DFT results

## SiHCl3* → SiHCl2* + Cl* step on Si-terminated TaSi2(10-12) at a N(CH3)2 precoverage of 3.9 nm⁻², 1.53 nm² cell
rev-vdW-DF2 results
remark: this method missed its lab check on clean surfaces' barriers; the layer rearranges into a higher form than its reference, and a lower one may exist; the barrier may be too low, as DFT didn't follow the whole path
reverse activation barrier from the separately adsorbed products: 1.29 eV

## A-type La2O3, Si_La-Sr_La associate, charge 0
r2SCAN results
remark: such values missed their lab check, which had only other elements
initial-state La 3d binding-energy shift from the perfect crystal (mean over 2 atoms 3.3 Å from the defect's centre): 0.07 eV
initial-state La 3d binding-energy shift from the perfect crystal (one atom 3.6 Å from the defect's centre): 0.21 eV
initial-state La 3d binding-energy shift from the perfect crystal (mean over 2 atoms 5.0 Å from the defect's centre): -0.01 eV

## a-Al2O3/a-InGa3Zn2O8 stack, added O atom (bonded to 1 Al at 1.77 Å and 2 Ga at 1.97 to 2.01 Å; 0.8 Å into the amorphous InGa3Zn2O8 from the interface) at interstitial O (charge -2; 0.8 Å into the amorphous InGa3Zn2O8 from the interface) in a stack
HSE06 results
remark: one small model of the interface; includes a wider rearrangement of the stack; atoms move off their sites
intrinsic-atomic-orbital (IAO) charge of O (ground state): -0.84 e

## cubic NTi (space group Fm-3m), Sn_i
r2SCAN results
remark: not checked against measurements; it pushes an atom of N off its site
solution energy (against bulk Sn): 15.27 eV

## BP (F-43m) with Ge on 3.12% of the P sites (1.3×10²¹ cm⁻³), periodic array of neutral dopants, at the undoped r2SCAN lattice, no spin-orbit coupling
r2SCAN results
remark: not checked against measurements
Fermi level below the valence band edge (undoped host with as many holes in rigid bands): 0.357 eV
density of states at the Fermi level (undoped host with as many holes in rigid bands): 5.9e+21 per eV per cm³

## cubic RuSi (space group Pm-3m), under a constant hydrostatic pressure of 4 GPa, in shear on (110) along [001], other stresses relaxed, stress and strain counted from the hydrostatic state
r2SCAN results
stiffness of the softest long-wavelength acoustic wave (at 7% shear strain): 88.3 GPa
stiffness of the softest long-wavelength acoustic wave (at 10.5% shear strain): 79.9 GPa

## cleavage of the Ti–O bond by aqueous F⁻ in the Ti(OH)3-OTi(OH)3 cluster model of TiO2, 1 further explicit water, etchant at 1 mol/L, a path on which the metal first binds the new group
B3LYP-D4/C-PCM results
remark: this method missed its lab check; the metal has fewer neighbors than in many solids, so may react far more easily than its film; the metal may hold too few waters; with so few waters the barrier may be far off; ωB97M-V's barriers on metals are below measured ones; forms with a further bridge, which can be much lower, were left out
Gibbs energy rise at 25 °C (between the two points that set ωB97M-V's barrier): 49.3 kJ/mol

## the reaction Sc(Me-amd)3* → Sc(CH3NC(CH3)NCH2)(Me-amd)2* + H* on Al/Sc-terminated Al3Sc(111) precovered with 15.3 Al per nm², 2.03 nm² cell, Me-amd: N,N'-dimethylacetamidinate
harmonic transition-state theory on rev-vdW-DF2 results
remark: this method missed its lab check on clean surfaces' barriers; the surface itself rearranges; the layer rearranges into a higher form than its reference, and a lower one may exist; may be too fast, as any rise to the separated fragments isn't counted
log10 of the forward rate constant in s⁻¹ (200 °C): -3.0
log10 of the forward rate constant in s⁻¹ (300 °C): -0.3
log10 of the forward rate constant in s⁻¹ (400 °C): 1.6
log10 of the reaction probability per collision from the gas (300 °C): 0.0